DFT results

α-cristobalite SiO₂ cut along the (101) plane and hydroxylated to 4.9 Q³ Si–OH groups per nm², etch step (*O)3SiF + HF(g) + H2O(g) → (*O)2SiF2 + *OH + H2O(g) (HF breaking the Si-O back bond, with H2O as the proton's relay; biaxially strained by +2%), 1.70 nm² cell by r2SCAN+rVV10 → highest occupied level of the slab (after the step, with any gaseous product gone, relative to vacuum) -8.04 eV, lowest unoccupied level of the slab (after the step, with any gaseous product gone, relative to vacuum) -1.48 eV, change in the cell's outward dipole (after the step, with any gaseous product gone, from the surface before the step) 0.07 e Å
β-Si₃N₄(0001) (NH₂: 6.0 nm⁻², NH: 6.0 nm⁻²), etch step (*N)2SiF2 + HF(g) + iPrOH(g) → (*N)SiF3 + *NH + CH3(CH(CH3)(OH))(g) (HF breaking the Si-N back bond, with iPrOH as the proton's relay; once the site has reacted with 1 HF; the site also has a dative bond to *NH2), 1.50 nm² cell by r2SCAN+rVV10 (remark: the product has a lower form) → highest occupied level of the slab (after the step, with any gaseous product gone, relative to vacuum) -4.53 eV, lowest unoccupied level of the slab (after the step, with any gaseous product gone, relative to vacuum) -0.58 eV
2×1-reconstructed silicon (001) surface passivated with hydrogen, reaction GeCl4(g) + H* → GeCl3* + HCl(g) (exchange with a surface group; the two bonds swap partners) at a surface Ge atom next to Ge, 2.36 nm² cell by r2SCAN+rVV10 (remark: its k-points omit Γ, so the gap may be too wide) → highest occupied level of the slab (before the step, relative to vacuum) -5.38 eV, lowest unoccupied level of the slab (before the step, relative to vacuum) -3.39 eV, highest occupied level of the slab (after the step, with any gaseous product gone, relative to vacuum) -5.71 eV, lowest unoccupied level of the slab (after the step, with any gaseous product gone, relative to vacuum) -3.72 eV